Calculated properties

| compound | case | theory | distance of the struck atom from its site (at 8.2 fs) [Å] | distance of the struck atom from its site (at 12.43 fs) [Å] | distance of the struck atom from its site (at 18.92 fs) [Å] | distance of the struck atom from its site (at 28.21 fs) [Å] | distance of the struck atom from its site (at 42.82 fs) [Å] | distance of the struck atom from its site (at 61.91 fs) [Å] |
|---|---|---|---|---|---|---|---|---|
| Hf1 O2 | recoiling Hf atom, monoclinic (baddeleyite), β = 99° with a < b < c, 7-coordinated by O, N = 192, T = 0 K, recoil direction d = [-0.66 0.46 -1], 10° from the direction to a bonded neighbour, 0.4 Å miss distance from the O atom 2.2 Å ahead, one trajectory, recoil energy 61.6 eV | r2SCAN molecular dynamics | 0.66 | 0.97 | 1.38 | 1.90 | 2.60 | 3.30 |